Relaxed structures from a DFT study of Cl on O's site next to interstitial F in ZrO2 (P21/c)

They can include metastable forms and reference structures, such as a clean host or a free molecule. Learned potentials proposed many of the starting structures, and made any amorphous part.

A periodic cell (ClFO95Zr48, charge -1, net moment 1 μB), relaxed in r2SCAN:
145
Lattice="-4.2817 -10.4501 -5.2588 4.2817 -10.4501 5.2588 -11.1779 5.2251 5.2588" pbc="T T T"
Zr -3.377 -10.233 -3.748
O -4.99 -9.162 -2.773
O -4.507 -6.642 -2.552
O -4.496 -11.788 -2.525
O -2.654 -14.807 -1.819
O -7.74 -9.568 -1.842
O -2.657 -9.619 -1.815
O -2.826 -4.647 -1.77
Zr -6.06 -10.718 -1.473
Zr -6.055 -5.481 -1.537
Zr -3.821 -13.289 -1.102
Zr -8.952 -8.079 -1.126
Zr -3.829 -8.082 -1.115
O -2.051 -7.07 -0.857
O -2.084 -17.418 -0.833
O -2.091 -12.196 -0.833
O -12.399 -6.962 -0.823
O -7.235 -6.995 -0.81
O -7.309 -12.112 -0.634
O -0.175 -19.576 -0.13
O -5.406 -14.405 -0.123
O -0.245 -14.4 -0.136
O -10.535 -9.169 -0.135
O -5.395 -9.192 -0.099
O -0.242 -9.197 -0.129
O -10.556 -3.962 -0.115
O -0.233 -4.001 -0.099
O -5.6 -4.018 -0.02
O -4.911 -11.735 0.127
O -10.058 -6.494 0.105
O -4.892 -6.524 0.113
O -3.086 -3.489 0.691
O -3.084 -13.934 0.807
O -8.209 -8.728 0.818
O -3.075 -8.713 0.822
O -13.359 -3.47 0.838
O -8.275 -3.442 0.858
Zr -1.349 -18.077 1.098
Zr -6.497 -12.84 1.148
Zr -1.338 -12.834 1.083
Zr -11.64 -7.62 1.082
Zr -6.486 -7.613 1.105
Zr -1.345 -7.629 1.094
Zr -11.615 -2.396 1.108
Zr -6.505 -2.383 1.137
Zr -1.373 -2.367 1.136
Zr -4.253 -15.456 1.529
Zr 0.899 -15.482 1.52
Zr -9.4 -10.232 1.536
Zr -4.255 -10.23 1.536
Zr 0.92 -10.208 1.465
Zr -9.405 -5.011 1.525
Zr -4.266 -5.005 1.524
Zr 0.887 -5 1.505
Zr -4.159 0.155 1.511
O -2.544 -16.563 1.8
O -2.541 -11.322 1.799
O -12.825 -6.097 1.797
O -7.667 -6.081 1.806
O -2.521 -6.082 1.787
O -7.692 -0.854 1.813
O -7.692 -11.337 1.881
O -2.723 -1.225 2.167
O -0.801 -14.373 2.46
O -5.832 -14.346 2.525
O -10.978 -9.1 2.499
O -5.835 -9.099 2.525
O -0.682 -9.102 2.497
O -10.984 -3.889 2.515
O -0.698 -3.848 2.498
O -5.778 1.307 2.474
O -5.828 -3.88 2.552
O -5.347 -17.045 2.738
O -10.506 -11.772 2.747
O -0.224 -11.814 2.717
O -10.503 -6.574 2.73
O -5.339 -6.557 2.737
O -0.202 -6.552 2.739
O -10.508 -1.344 2.741
O -5.347 -11.795 2.759
O -5.384 -1.349 2.764
O 1.675 -9.504 3.337
O -3.509 -9.581 3.449
O -3.473 -4.299 3.408
O -8.638 0.905 3.444
O -8.647 -14.8 3.45
O -3.523 -14.818 3.453
O -8.671 -9.597 3.474
O -8.673 -4.376 3.476
Cl 2.497 -12.762 3.572
Zr -6.92 -15.904 3.727
Zr -12.083 -10.66 3.728
Zr -1.768 -10.674 3.721
Zr -12.078 -5.45 3.716
Zr -6.93 -5.436 3.745
Zr -1.777 -5.437 3.726
Zr -12.132 -0.242 3.723
Zr -6.924 -0.201 3.716
Zr -6.912 -10.652 3.753
Zr 0.187 -13.453 4.142
Zr -9.839 -8.056 4.147
Zr 0.45 -8.046 4.14
Zr -9.848 -2.813 4.142
Zr -4.68 -13.291 4.165
Zr -9.793 -13.238 4.156
Zr -4.69 -8.047 4.156
Zr -4.681 -2.814 4.171
Zr -9.864 2.404 4.151
O -2.942 -12.211 4.432
O -8.076 -7.023 4.394
O -2.954 -6.955 4.424
O -8.103 -1.734 4.413
O -8.078 -12.191 4.452
O -1.1 -9.195 5.108
O -6.266 -9.155 5.15
O -6.259 -3.939 5.151
F 2.116 -10.926 5.331
O -10.928 -6.495 5.346
O -10.937 -11.71 5.36
O -5.774 -11.699 5.374
O -0.64 -11.744 5.373
O -5.768 -6.485 5.358
O -0.634 -6.49 5.362
O -10.957 -1.277 5.367
O -5.795 -1.252 5.385
O -10.958 3.94 5.369
O -9.119 -8.675 6.106
O -3.922 -8.704 6.061
O 1.171 -8.662 6.089
O -3.924 -3.511 6.08
O -9.144 -3.374 6.064
O -9.096 1.75 6.07
Zr -7.374 -2.362 6.341
Zr -7.381 -7.584 6.368
Zr -2.181 -7.642 6.352
Zr -5.126 -10.21 6.785
O -8.401 -5.833 6.814
Zr -5.108 -5.019 6.777
O -8.515 -11.296 7.02
O -8.537 -0.833 7.049
O -3.374 -6.107 7.059
O -6.658 -9.112 7.757
O -6.668 -3.823 7.774
O -6.179 -6.517 7.99
Zr -7.743 -5.251 8.935
